Calculated properties

Q: What does DFT (r2SCAN) give for oxygen at the nitrogen position (ON) (site 7 of 7) in Sc₃In₂Al₂N₇ (scandium indium aluminum nitride) in R3m, No. 160 (14.3% O-doped)?
A: The length of lattice vector a is 3.119 angstrom, the unit-cell edge length c is 55.95 angstrom, the mean dopant-site bond length (CN = 6) is 2.504 angstrom and the volume change per atom is 3.544 %.

Task: estimate the hybrid DFT (HSE06) result for Na₂SrSnI₆ (sodium strontium tin iodide) in R3, No. 146.
Answer: length of lattice vector a 8.127 angstrom and unit-cell edge length c 22.03 angstrom